Relaxed structures from a DFT study of the etch step *Al + *NH + HF(g) + HF(g) → *Al-F + *NH-H + HF(g) (HF splitting its H-F bond over Al and NH, with a second HF as the proton's relay) on AlN(10-10), with one NH2 on each top Al and one H on each top N

They can include metastable forms, forms that only their symmetry keeps from distorting, and reference structures, such as a clean host or a free molecule. Many lattices were held, and may come from another functional. Learned potentials proposed many of the starting structures, and made any amorphous part.

A slab (48 Al, 1 F, 37 H and 60 N atoms), relaxed in r2SCAN+rVV10 with the first 72 atoms held:
146
Lattice="10.556 0 0 -4.6852 8.7729 0 0 0 27.5" pbc="T T F"
H 1.182 0.505 6
H 3.92 1.971 6
H 6.657 3.428 6
H -1.161 4.895 6
H 1.577 6.352 6
H 4.315 7.818 6
H 2.739 0.37 6.476
H 5.476 1.83 6.475
H 8.215 3.294 6.476
H 0.396 4.754 6.476
H 3.135 6.218 6.476
H 5.872 7.679 6.476
N 1.778 0.233 6.77
N 4.515 1.695 6.77
N 7.253 3.156 6.77
N -0.566 4.62 6.77
N 2.173 6.081 6.771
N 4.91 7.544 6.77
H 8.093 1.277 7.665
H 0.274 2.738 7.665
H 3.012 4.201 7.665
H 5.75 5.662 7.665
H -2.068 7.125 7.665
H 0.67 8.586 7.665
Al 1.391 0.721 8.49
Al 4.128 2.183 8.49
Al 6.866 3.645 8.49
Al -0.952 5.107 8.49
Al 1.786 6.569 8.49
Al 4.524 8.031 8.49
N 8.298 0.921 8.608
N 0.48 2.384 8.607
N 3.218 3.846 8.607
N 5.956 5.308 8.607
N -1.863 6.77 8.607
N 0.875 8.232 8.607
N 3.023 0.95 9.423
N 5.761 2.412 9.423
N -2.057 3.875 9.423
N 0.681 5.337 9.423
N 3.418 6.799 9.423
N -4.4 8.261 9.423
Al 6.633 0.752 9.457
Al 9.371 2.214 9.457
Al 1.553 3.676 9.457
Al 4.29 5.138 9.457
Al 7.028 6.6 9.457
Al -0.79 8.062 9.457
Al 0.003 0.001 11.213
N 6.924 0.212 11.232
Al 2.741 1.463 11.213
N -0.894 1.674 11.232
Al 5.479 2.925 11.213
N 1.844 3.136 11.232
Al -2.339 4.387 11.213
N 4.581 4.598 11.232
Al 0.398 5.849 11.213
N -3.237 6.06 11.232
Al 3.136 7.311 11.213
N -0.499 7.522 11.232
Al 5.278 0.001 12.131
N 1.648 0.214 12.116
Al 8.016 1.463 12.131
N 4.386 1.676 12.116
Al 0.198 2.925 12.131
N 7.124 3.138 12.116
Al 2.936 4.387 12.131
N -0.694 4.6 12.116
Al 5.673 5.849 12.131
N 2.043 6.062 12.116
Al -2.145 7.311 12.131
N 4.781 7.524 12.116
Al 1.375 0.728 13.903
N 8.293 0.937 13.918
Al 4.105 2.199 13.902
N 0.484 2.405 13.917
Al 6.845 3.66 13.899
N 3.217 3.876 13.926
Al -0.973 5.124 13.9
N 5.953 5.332 13.921
Al 1.76 6.583 13.901
N -1.868 6.794 13.922
Al 4.506 8.036 13.904
N 0.859 8.252 13.922
Al 6.634 0.732 14.8
N 3.016 0.948 14.799
Al -1.162 2.19 14.797
N 5.752 2.41 14.797
Al 1.568 3.666 14.818
N -2.056 3.856 14.78
Al 4.318 5.125 14.844
N 0.671 5.339 14.803
Al -3.505 6.568 14.845
N 3.407 6.792 14.799
N -4.402 8.247 14.801
Al -0.789 8.038 14.851
Al -2.35 4.413 16.547
N 6.915 0.201 16.593
Al 2.739 1.496 16.565
N -0.881 1.654 16.596
Al 5.464 2.989 16.565
N 1.839 3.141 16.61
N 4.592 4.64 16.639
Al 0.342 5.896 16.572
N -3.221 6.045 16.616
Al 3.108 7.317 16.562
Al -4.677 8.768 16.568
N -0.53 7.548 16.652
N 1.669 0.239 17.425
Al 8.009 1.455 17.407
N 4.395 1.692 17.413
N 7.155 3.096 17.381
N -0.686 4.561 17.388
N 2.025 6.051 17.42
N 4.75 7.509 17.414
Al 5.271 0.022 17.525
Al 0.195 2.921 17.501
Al 2.949 4.379 17.521
Al 5.774 5.876 17.725
Al -2.23 7.26 17.736
H 6.918 3.529 18.299
H -0.905 5 18.307
H 1.462 0.521 18.383
H 4.196 2.068 18.35
H 1.852 6.308 18.393
H 4.68 7.814 18.383
F 6.77 7.069 18.892
N 5.79 4.811 19.237
N 8.28 1.179 19.316
N 0.137 2.56 19.336
N 3.037 3.81 19.268
N -1.342 6.666 19.254
N 1.009 8.712 19.329
H 5.156 4.055 19.452
H -0.404 6.962 19.483
H 8.518 0.246 19.636
H 9.095 1.81 19.566
H 2.193 3.374 19.618
H 7.392 1.39 19.776
H 0.729 1.893 19.819
H 1.543 7.965 19.759
H 0.114 3.395 19.914
H 4.92 0.122 19.96
H 3.392 4.427 19.988
H 6.185 5.184 20.089
H -1.881 6.594 20.107

A slab (48 Al, 1 F, 37 H and 60 N atoms), relaxed in r2SCAN+rVV10 with the first 72 atoms held:
146
Lattice="10.556 0 0 -4.6852 8.7729 0 0 0 27.5" pbc="T T F"
H 1.182 0.505 6
H 3.919 1.971 6
H 6.657 3.428 6
H -1.161 4.895 6
H 1.577 6.352 6
H 4.315 7.818 6
H 2.739 0.37 6.476
H 5.476 1.83 6.475
H 8.215 3.294 6.476
H 0.396 4.754 6.476
H 3.135 6.218 6.476
H 5.872 7.679 6.476
N 1.778 0.233 6.77
N 4.515 1.695 6.77
N 7.253 3.156 6.77
N -0.566 4.62 6.77
N 2.173 6.081 6.771
N 4.91 7.544 6.77
H 8.093 1.277 7.665
H 0.274 2.738 7.665
H 3.012 4.201 7.665
H 5.75 5.662 7.665
H -2.068 7.125 7.665
H 0.67 8.586 7.665
Al 1.391 0.721 8.49
Al 4.128 2.183 8.49
Al 6.866 3.645 8.49
Al -0.952 5.107 8.49
Al 1.786 6.569 8.49
Al 4.524 8.031 8.49
N 8.298 0.921 8.607
N 0.48 2.384 8.607
N 3.218 3.846 8.607
N 5.956 5.308 8.607
N -1.863 6.77 8.607
N 0.875 8.232 8.607
N 3.023 0.95 9.423
N 5.761 2.412 9.423
N -2.057 3.875 9.423
N 0.681 5.337 9.423
N 3.418 6.799 9.423
N -4.4 8.261 9.423
Al 6.633 0.752 9.457
Al 9.371 2.214 9.457
Al 1.553 3.676 9.457
Al 4.29 5.138 9.457
Al 7.028 6.6 9.457
Al -0.79 8.062 9.457
Al 0.003 0.001 11.213
N 6.924 0.212 11.232
Al 2.741 1.463 11.213
N -0.894 1.674 11.232
Al 5.479 2.925 11.213
N 1.843 3.136 11.232
Al -2.339 4.387 11.213
N 4.581 4.598 11.232
Al 0.398 5.849 11.213
N -3.237 6.06 11.232
Al 3.136 7.311 11.213
N -0.499 7.522 11.232
Al 5.278 0.001 12.131
N 1.648 0.213 12.116
Al 8.016 1.463 12.131
N 4.386 1.676 12.116
Al 0.198 2.925 12.131
N 7.124 3.138 12.116
Al 2.936 4.387 12.131
N -0.694 4.6 12.116
Al 5.673 5.849 12.131
N 2.043 6.062 12.116
Al -2.145 7.311 12.131
N 4.781 7.524 12.116
Al 1.376 0.727 13.904
N 8.292 0.937 13.918
Al 4.105 2.2 13.901
N 0.485 2.404 13.914
Al 6.844 3.661 13.899
N 3.216 3.876 13.925
Al -0.973 5.125 13.899
N 5.953 5.332 13.92
Al 1.76 6.583 13.901
N -1.869 6.793 13.922
Al 4.506 8.037 13.904
N 0.859 8.252 13.924
Al 6.636 0.733 14.802
N 3.018 0.947 14.799
Al -1.16 2.191 14.794
N 5.751 2.41 14.797
Al 1.567 3.664 14.818
N -2.056 3.857 14.779
Al 4.317 5.126 14.843
N 0.671 5.339 14.803
Al -3.506 6.568 14.845
N 3.406 6.794 14.799
Al -0.79 8.036 14.85
N -4.402 8.246 14.802
Al -2.348 4.417 16.546
N 6.916 0.208 16.601
Al 2.739 1.497 16.564
N -0.877 1.653 16.587
Al 5.465 2.99 16.564
N 1.838 3.139 16.606
N 4.591 4.639 16.638
Al 0.343 5.889 16.573
N -3.224 6.046 16.617
Al 3.107 7.321 16.561
Al -4.676 8.768 16.571
N -0.531 7.542 16.653
N 1.672 0.238 17.423
Al 8.026 1.471 17.405
N 4.401 1.689 17.42
N 7.154 3.103 17.377
N -0.683 4.557 17.389
N 2.027 6.051 17.419
N 4.745 7.513 17.417
Al 5.265 0.014 17.515
Al 0.194 2.91 17.515
Al 2.948 4.374 17.518
Al 5.769 5.879 17.726
Al -2.236 7.26 17.736
H 4.184 2.077 18.35
H 6.912 3.535 18.295
H -0.91 4.984 18.31
H 1.472 0.538 18.379
H 1.868 6.294 18.397
H 4.654 7.813 18.387
F 6.76 7.074 18.893
N 5.784 4.808 19.235
N 8.124 1.15 19.324
N 0.152 2.53 19.318
N 3.027 3.785 19.257
N -1.37 6.656 19.261
N 0.998 8.662 19.341
H 5.131 4.066 19.446
H -0.425 6.905 19.506
H 7.154 0.79 19.573
H 2.182 3.315 19.568
H 8.828 0.505 19.668
H 0.587 1.766 19.819
H 8.359 2.036 19.768
H 1.355 7.806 19.755
H 4.912 0.167 19.942
H 0.096 3.315 19.958
H 3.349 4.387 20.004
H 6.159 5.191 20.092
H -1.92 6.582 20.107

A slab (48 Al, 2 F, 38 H and 60 N atoms), relaxed in r2SCAN+rVV10 with the first 72 atoms held:
148
Lattice="10.556 0 0 -4.6852 8.7729 0 0 0 27.5" pbc="T T F"
H 1.182 0.505 6
H 3.919 1.971 6
H 6.657 3.428 6
H -1.161 4.895 6
H 1.577 6.352 6
H 4.315 7.818 6
H 2.739 0.37 6.476
H 5.476 1.83 6.475
H 8.215 3.294 6.476
H 0.396 4.754 6.476
H 3.135 6.218 6.476
H 5.872 7.679 6.476
N 1.778 0.233 6.77
N 4.515 1.695 6.77
N 7.253 3.156 6.77
N -0.566 4.62 6.77
N 2.173 6.081 6.771
N 4.91 7.544 6.77
H 8.093 1.277 7.665
H 0.274 2.738 7.665
H 3.012 4.201 7.665
H 5.75 5.662 7.665
H -2.068 7.125 7.665
H 0.67 8.586 7.665
Al 1.391 0.721 8.49
Al 4.128 2.183 8.49
Al 6.866 3.645 8.49
Al -0.952 5.107 8.49
Al 1.786 6.569 8.49
Al 4.524 8.031 8.49
N 8.298 0.921 8.607
N 0.48 2.384 8.607
N 3.218 3.846 8.607
N 5.956 5.308 8.607
N -1.863 6.77 8.607
N 0.875 8.232 8.607
N 3.023 0.95 9.423
N 5.761 2.412 9.423
N -2.057 3.875 9.423
N 0.681 5.337 9.423
N 3.418 6.799 9.423
N -4.4 8.261 9.423
Al 6.633 0.752 9.457
Al 9.371 2.214 9.457
Al 1.553 3.676 9.457
Al 4.29 5.138 9.457
Al 7.028 6.6 9.457
Al -0.79 8.062 9.457
Al 0.003 0.001 11.213
N 6.924 0.212 11.232
Al 2.741 1.463 11.213
N -0.894 1.674 11.232
Al 5.479 2.925 11.213
N 1.843 3.136 11.232
Al -2.339 4.387 11.213
N 4.581 4.598 11.232
Al 0.398 5.849 11.213
N -3.237 6.06 11.232
Al 3.136 7.311 11.213
N -0.499 7.522 11.232
Al 5.278 0.001 12.131
N 1.648 0.213 12.116
Al 8.016 1.463 12.131
N 4.386 1.676 12.116
Al 0.198 2.925 12.131
N 7.124 3.138 12.116
Al 2.936 4.387 12.131
N -0.694 4.6 12.116
Al 5.673 5.849 12.131
N 2.043 6.062 12.116
Al -2.145 7.311 12.131
N 4.781 7.524 12.116
Al 1.37 0.732 13.906
N 8.295 0.943 13.918
Al 4.107 2.194 13.907
N 0.478 2.406 13.921
Al 6.842 3.653 13.905
N 3.215 3.868 13.92
Al -0.973 5.118 13.903
N 5.95 5.328 13.918
Al 1.767 6.582 13.903
N -1.866 6.793 13.917
Al 4.502 8.042 13.903
N 0.874 8.257 13.917
Al 6.65 0.736 14.823
N 3.012 0.949 14.809
Al 9.386 2.189 14.816
N 5.748 2.406 14.809
Al 1.574 3.653 14.819
N -2.063 3.862 14.795
Al 4.306 5.117 14.823
N 0.678 5.325 14.795
Al -3.515 6.581 14.815
N 3.414 6.792 14.802
Al -0.775 8.049 14.813
N 6.146 8.255 14.8
Al -0.001 0.007 16.581
N 6.946 0.226 16.608
Al 2.726 1.471 16.595
N -0.878 1.671 16.615
Al 5.462 2.943 16.593
N 1.846 3.138 16.625
Al 8.185 4.408 16.565
N 4.572 4.598 16.614
Al 0.386 5.885 16.559
N 7.316 6.064 16.596
Al 3.128 7.341 16.575
N -0.487 7.534 16.59
N 1.654 0.182 17.423
N 4.39 1.653 17.434
N 7.137 3.105 17.415
N -0.697 4.599 17.399
N 2.047 6.059 17.411
N 4.794 7.493 17.43
Al 0.186 2.945 17.472
Al 2.939 4.395 17.546
Al 5.694 5.815 17.545
Al -2.116 7.286 17.521
Al 0.621 8.755 17.533
Al 8.042 1.456 17.56
H 6.919 3.536 18.335
H -0.939 4.979 18.33
H 1.809 6.42 18.348
H 1.493 0.36 18.432
H 4.219 1.857 18.426
H 4.61 7.804 18.39
N 6.055 5.209 19.214
N -1.765 6.74 19.228
N 0.981 8.249 19.247
N 8.422 1.07 19.296
N 2.96 4.088 19.348
N 0.43 2.775 19.368
H -0.818 6.945 19.538
H 1.25 3.392 19.592
H 1.928 8.439 19.562
H 9.302 0.758 19.688
H 0.663 1.829 19.75
H 6.864 5.535 19.726
H 3.336 3.27 19.818
H -0.398 3.091 19.87
H 5.335 4.908 19.854
H -2.375 7.124 19.945
H 3.06 4.881 19.971
H 0.349 8.585 19.967
H 7.815 1.332 20.061
F 1.164 0.364 20.178
F 3.309 1.236 20.202
H 2.36 0.805 20.26

A slab (48 Al, 2 F, 38 H and 60 N atoms), relaxed in r2SCAN+rVV10 with the first 72 atoms held:
148
Lattice="10.556 0 0 -4.6852 8.7729 0 0 0 27.5" pbc="T T F"
H 1.182 0.505 6
H 3.919 1.971 6
H 6.657 3.428 6
H -1.161 4.895 6
H 1.577 6.352 6
H 4.315 7.818 6
H 2.739 0.37 6.476
H 5.476 1.83 6.475
H 8.215 3.294 6.476
H 0.396 4.754 6.476
H 3.135 6.218 6.476
H 5.872 7.679 6.476
N 1.778 0.233 6.77
N 4.515 1.695 6.77
N 7.253 3.156 6.77
N -0.566 4.62 6.77
N 2.173 6.081 6.771
N 4.91 7.544 6.77
H 8.093 1.277 7.665
H 0.274 2.738 7.665
H 3.012 4.201 7.665
H 5.75 5.662 7.665
H -2.068 7.125 7.665
H 0.67 8.586 7.665
Al 1.391 0.721 8.49
Al 4.128 2.183 8.49
Al 6.866 3.645 8.49
Al -0.952 5.107 8.49
Al 1.786 6.569 8.49
Al 4.524 8.031 8.49
N 8.298 0.921 8.607
N 0.48 2.384 8.607
N 3.218 3.846 8.607
N 5.956 5.308 8.607
N -1.863 6.77 8.607
N 0.875 8.232 8.607
N 3.023 0.95 9.423
N 5.761 2.412 9.423
N -2.057 3.875 9.423
N 0.681 5.337 9.423
N 3.418 6.799 9.423
N -4.4 8.261 9.423
Al 6.633 0.752 9.457
Al 9.371 2.214 9.457
Al 1.553 3.676 9.457
Al 4.29 5.138 9.457
Al 7.028 6.6 9.457
Al -0.79 8.062 9.457
Al 0.003 0.001 11.213
N 6.924 0.212 11.232
Al 2.741 1.463 11.213
N -0.894 1.674 11.232
Al 5.479 2.925 11.213
N 1.843 3.136 11.232
Al -2.339 4.387 11.213
N 4.581 4.598 11.232
Al 0.398 5.849 11.213
N -3.237 6.06 11.232
Al 3.136 7.311 11.213
N -0.499 7.522 11.232
Al 5.278 0.001 12.131
N 1.648 0.213 12.116
Al 8.016 1.463 12.131
N 4.386 1.676 12.116
Al 0.198 2.925 12.131
N 7.124 3.138 12.116
Al 2.936 4.387 12.131
N -0.694 4.6 12.116
Al 5.673 5.849 12.131
N 2.043 6.062 12.116
Al -2.145 7.311 12.131
N 4.781 7.524 12.116
Al 1.374 0.728 13.905
N 8.286 0.943 13.922
Al 4.11 2.189 13.905
N 0.476 2.402 13.918
Al 6.842 3.66 13.9
N 3.218 3.865 13.915
Al -0.974 5.123 13.899
N 5.952 5.336 13.922
Al 1.765 6.586 13.9
N -1.865 6.796 13.923
Al 4.5 8.045 13.899
N 0.868 8.255 13.925
Al 6.638 0.73 14.841
N 3.019 0.937 14.809
Al 9.377 2.195 14.805
N 5.754 2.408 14.796
Al 1.575 3.654 14.803
N -2.067 3.869 14.792
Al 4.302 5.124 14.816
N 0.679 5.325 14.783
Al -3.506 6.586 14.836
N 3.412 6.801 14.797
Al -0.77 8.034 14.85
N 6.145 8.256 14.799
Al 10.535 0.01 16.563
N 6.907 0.234 16.64
Al 2.745 1.457 16.583
N 9.662 1.671 16.605
Al 5.471 2.957 16.562
N 1.857 3.112 16.596
Al -2.357 4.444 16.557
N 4.569 4.597 16.601
Al 0.389 5.885 16.55
N -3.235 6.094 16.627
Al 3.093 7.35 16.567
N -0.492 7.523 16.638
N 1.617 0.194 17.431
N 4.413 1.69 17.434
Al 0.205 2.938 17.427
N 7.134 3.147 17.409
N -0.669 4.572 17.369
N 2.057 6.029 17.379
N 4.772 7.51 17.421
Al 8.012 1.482 17.52
Al 2.925 4.376 17.523
Al 5.679 5.825 17.522
Al -2.082 7.309 17.697
Al 0.556 8.736 17.699
H 6.925 3.536 18.341
H -0.912 4.997 18.29
H 1.836 6.446 18.305
H 1.473 0.507 18.392
H 4.235 2.034 18.381
H 4.605 7.759 18.397
F -1.06 8.535 18.981
N 5.773 5.209 19.244
N -2.046 6.269 19.22
N 1.377 8.139 19.242
N 8.402 1.367 19.34
N 0.299 2.665 19.343
N 2.924 4.004 19.31
H -2.708 5.528 19.415
H 4.965 4.667 19.539
H 2.326 8.388 19.476
H -0.674 2.359 19.604
H 0.973 2.008 19.742
H 8.844 0.564 19.776
H 2.998 3.13 19.812
H 0.551 3.562 19.755
H 2.974 0.517 19.89
H 7.624 1.609 19.946
H 2.935 4.76 19.984
H 6.063 5.795 20.016
H -1.686 6.637 20.089
H 0.844 8.049 20.095
F 2.428 1.119 20.469

A slab (48 Al, 1 F, 37 H and 60 N atoms), relaxed in r2SCAN+rVV10 with the first 72 atoms held:
146
Lattice="10.556 0 0 -4.6852 8.7729 0 0 0 27.5" pbc="T T F"
H 1.182 0.505 6
H 3.919 1.971 6
H 6.657 3.428 6
H -1.161 4.895 6
H 1.577 6.352 6
H 4.315 7.818 6
H 2.739 0.37 6.476
H 5.476 1.83 6.475
H 8.215 3.294 6.476
H 0.396 4.754 6.476
H 3.135 6.218 6.476
H 5.872 7.679 6.476
N 1.778 0.233 6.77
N 4.515 1.695 6.77
N 7.253 3.156 6.77
N -0.566 4.62 6.77
N 2.173 6.081 6.771
N 4.91 7.544 6.77
H 8.093 1.277 7.665
H 0.274 2.738 7.665
H 3.012 4.201 7.665
H 5.75 5.662 7.665
H -2.068 7.125 7.665
H 0.67 8.586 7.665
Al 1.391 0.721 8.49
Al 4.128 2.183 8.49
Al 6.866 3.645 8.49
Al -0.952 5.107 8.49
Al 1.786 6.569 8.49
Al 4.524 8.031 8.49
N 8.298 0.921 8.607
N 0.48 2.384 8.607
N 3.218 3.846 8.607
N 5.956 5.308 8.607
N -1.863 6.77 8.607
N 0.875 8.232 8.607
N 3.023 0.95 9.423
N 5.761 2.412 9.423
N -2.057 3.875 9.423
N 0.681 5.337 9.423
N 3.418 6.799 9.423
N -4.4 8.261 9.423
Al 6.633 0.752 9.457
Al 9.371 2.214 9.457
Al 1.553 3.676 9.457
Al 4.29 5.138 9.457
Al 7.028 6.6 9.457
Al -0.79 8.062 9.457
Al 0.003 0.001 11.213
N 6.924 0.212 11.232
Al 2.741 1.463 11.213
N -0.894 1.674 11.232
Al 5.479 2.925 11.213
N 1.843 3.136 11.232
Al -2.339 4.387 11.213
N 4.581 4.598 11.232
Al 0.398 5.849 11.213
N -3.237 6.06 11.232
Al 3.136 7.311 11.213
N -0.499 7.522 11.232
Al 5.278 0.001 12.131
N 1.648 0.213 12.116
Al 8.016 1.463 12.131
N 4.386 1.676 12.116
Al 0.198 2.925 12.131
N 7.124 3.138 12.116
Al 2.936 4.387 12.131
N -0.694 4.6 12.116
Al 5.673 5.849 12.131
N 2.043 6.062 12.116
Al -2.145 7.311 12.131
N 4.781 7.524 12.116
Al 1.373 0.726 13.904
N 8.282 0.941 13.924
Al 4.113 2.189 13.904
N 0.474 2.4 13.918
Al 6.843 3.661 13.901
N 3.222 3.866 13.915
Al -0.974 5.124 13.899
N 5.954 5.338 13.925
Al 1.765 6.587 13.899
N -1.865 6.795 13.92
Al 4.498 8.044 13.901
N 0.869 8.256 13.922
Al 6.634 0.726 14.85
N 3.021 0.936 14.801
Al 9.373 2.195 14.801
N 5.756 2.409 14.799
Al 1.577 3.653 14.794
N -2.067 3.872 14.797
Al 4.305 5.126 14.818
N 0.681 5.32 14.779
Al -3.501 6.587 14.844
N 3.409 6.801 14.802
Al -0.769 8.031 14.844
N 6.144 8.256 14.799
Al 0.39 5.879 16.545
Al 10.531 0.011 16.56
Al 2.747 1.457 16.571
N 9.654 1.671 16.601
Al 5.478 2.96 16.564
N 1.861 3.115 16.587
Al -2.353 4.452 16.564
N 4.577 4.601 16.607
N -3.227 6.101 16.638
Al 3.081 7.351 16.573
N -0.486 7.509 16.617
N 6.892 0.232 16.653
N 1.612 0.202 17.417
N 4.411 1.7 17.423
Al 0.208 2.933 17.405
N 7.139 3.151 17.42
N -0.663 4.565 17.377
N 2.055 6.019 17.388
N 4.766 7.513 17.418
Al 8.004 1.477 17.516
Al 2.932 4.373 17.514
Al 5.687 5.837 17.518
Al -2.047 7.341 17.726
Al 0.503 8.722 17.736
H -0.904 4.998 18.295
H 1.827 6.445 18.309
H 1.521 0.502 18.386
H 4.21 1.999 18.379
H 6.923 3.539 18.351
H 4.606 7.756 18.396
F -1.057 8.536 18.893
N -2.03 6.269 19.235
N 8.423 1.353 19.342
N 0.31 2.611 19.323
N 2.886 3.995 19.319
N 5.767 5.249 19.258
N 1.37 8.12 19.261
H -2.684 5.528 19.446
H 2.318 8.361 19.503
H -0.663 2.262 19.576
H 4.924 4.778 19.572
H 1.004 1.954 19.665
H 8.787 0.499 19.753
H 3.321 3.229 19.819
H 0.562 3.494 19.764
H 7.648 1.622 19.943
H 2.841 4.781 19.957
H 6.091 5.851 20.004
H -1.657 6.653 20.092
H 0.823 8.045 20.108
